Computed values

[vdW-DF-cx] Hf2WIrO8 [#65], neutral tungsten antisite on the hafnium site, pure-element reservoirs, 24-atom supercell (remark: doubtful: it includes the strain energy of another functional's geometry): formation energy = 5.34 eV
[r2SCAN+D3(BJ)-ATM+SOC] Sc4In2AlN7 [#44], neutral nitrogen vacancy (site 4 of 7), pure-element reservoirs, 28-atom supercell: formation energy = 3.57 eV
[PET-OMAD-S (machine-learned potential)] VPd2Zn [#123], neutral zinc vacancy, pure-element reservoirs, 32-atom supercell: formation energy = 1.50 eV
[GGA-PBEsol] In6GaAlP8 [#160], neutral phosphorus vacancy (site 4 of 8), pure-element reservoirs, 48-atom supercell: formation energy = 3.52 eV
[DFT-LDA] Ag2Cu5Al5 [#156], neutral silver vacancy (next to 9 Ag and 3 Al), pure-element reservoirs, 48-atom supercell (remark: doubtful: it includes the strain energy of another functional's geometry): formation energy = 0.64 eV
[HSE] ScCuIn [#157], neutral indium antisite on the scandium site, pure-element reservoirs, 27-atom supercell (remark: doubtful: it includes the strain energy of another functional's geometry): formation energy = 1.42 eV
[DFT-LDA] Ca4Ni3Bi8 [#115], neutral nickel vacancy (site 3 of 3), pure-element reservoirs, 30-atom supercell (remark: doubtful: it includes the strain energy of another functional's geometry): formation energy = 0.13 eV
[DFT-LDA] BiSb3SeTe5, neutral bismuth antisite on the tellurium site (site 3 of 5) in a sheet, pure-element reservoirs, 20-atom supercell (remark: doubtful: it includes the strain energy of another functional's geometry): formation energy = 1.24 eV
[GGA-PBEsol] Sr2Pt4GaAl3 [#115], neutral platinum antisite on the aluminum site (4-fold site), pure-element reservoirs, 30-atom supercell: formation energy = 0.85 eV
[GGA-PBEsol] NbSi7C8 [P-4m2], neutral Nb vacancy, 64-atom cell, from the pure elements: formation energy = 3.02 eV
[PET-MAD-S 1.6 (machine-learned potential)] TiWP2 [#164], neutral native titanium interstitial, pure-element reservoirs, 36-atom supercell: formation energy = 3.45 eV
[PET-OMat-S+D3(BJ) (machine-learned potential)] LiSnAs [#166], neutral tin antisite on the arsenic site, pure-element reservoirs, 24-atom supercell: formation energy = 0.95 eV
[GGA-PBEsol] Y2CoNiB2N2 [#115], neutral boron antisite on the nitrogen site, pure-element reservoirs, 32-atom supercell: formation energy = 3.75 eV
[GGA-PBEsol] Ca2Ni3CuGa4 [#115], neutral nickel antisite on the gallium site (site 3 of 3), pure-element reservoirs, 30-atom supercell: formation energy = 1.03 eV
[r2SCAN+D3(BJ)] Ca2CdI6 [#162], neutral native calcium interstitial, pure-element reservoirs, 27-atom supercell (remark: doubtful): formation energy = -0.42 eV
[GGA-PBEsol] CdZn3S2Se2 [P-4m2], neutral Zn vacancy (next to 4 Se), 32-atom cell, from the pure elements: formation energy = 3.32 eV
[r2SCAN+D3(BJ)-ATM] YPdAs [#157], neutral arsenic vacancy (next to 3 Pd and 6 Y), pure-element reservoirs, 27-atom supercell: formation energy = 4.56 eV
[r2SCAN+D3(BJ)] Pt4SSe5Te2 [#6], neutral sulfur antisite on the platinum site (next to 4 Se and 2 Te), pure-element reservoirs, 24-atom supercell: formation energy = 2.18 eV
[r2SCAN+D3(BJ)+SOC] Ag9ZnIn2 [#123], neutral indium vacancy, pure-element reservoirs, 24-atom supercell (remark: doubtful: it includes the strain energy of another functional's geometry): formation energy = 1.16 eV
[GGA-PBEsol] SiGe5N8 [#6], neutral germanium vacancy (site 3 of 5), pure-element reservoirs, 28-atom supercell: formation energy = 9.53 eV
[r²SCAN] Mg3Cd3Se4Te2 [#156], neutral magnesium antisite on the selenium site (site 2 of 4), pure-element reservoirs, 48-atom supercell: formation energy = 5.59 eV
[r²SCAN] KCr4O8 [I4/m], neutral N interstitial, 26-atom cell, from the pure elements: formation energy = 4.02 eV
[PET-OMat-S (machine-learned potential)] Ta2NbMoCo8 [P3m1], neutral Ta vacancy (next to 12 Co, 1 Mo and 3 Nb), 36-atom cell, from the pure elements: formation energy = 2.53 eV
[GGA-PBEsol] Hf6NiSe2 [#157], neutral hafnium vacancy (11-fold site), pure-element reservoirs, 27-atom supercell: formation energy = 1.75 eV
[SevenNet-0 (machine-learned potential)] KCr5S8 [#12], neutral sulfur vacancy (site 1 of 4), pure-element reservoirs, 28-atom supercell (remark: not the ground state): formation energy = 1.87 eV
[MS-PBEl] BaHf4S8 [R-3m], neutral S vacancy (site 1 of 2), 26-atom cell, from the pure elements (remark: doubtful: it includes the strain energy of another functional's geometry): formation energy = 4.15 eV
[BEEF-vdW] Pt4Cu3Sn [#139], neutral nitrogen at an interstitial site, pure-element reservoirs, 32-atom supercell (remark: doubtful: it includes the strain energy of another functional's geometry): formation energy = 3.86 eV
[HSE] ScAsSe [#139], neutral scandium vacancy, pure-element reservoirs, 30-atom supercell (remark: doubtful: it includes the strain energy of another functional's geometry): formation energy = 6.11 eV
[SevenNet-l3i5 (machine-learned potential)] Rh3Sn7 [#229], neutral tin vacancy (4-fold site), 40-atom cell, Rh-rich growth conditions: formation energy = 0.34 eV
[PET-OMAD-S+D3(BJ) (machine-learned potential)] In4Ga4As3Sb5 [#25], neutral native arsenic interstitial, pure-element reservoirs, 32-atom supercell: formation energy = 1.64 eV
[GGA-PBEsol] Sr8In2P [P-1], neutral Sr vacancy (7-fold site), 33-atom cell, from the pure elements: formation energy = 1.53 eV
[GGA-PBEsol] Li2MnZrSe4 [#10], neutral zirconium vacancy, pure-element reservoirs, 32-atom supercell (remark: not the ground state): formation energy = 4.11 eV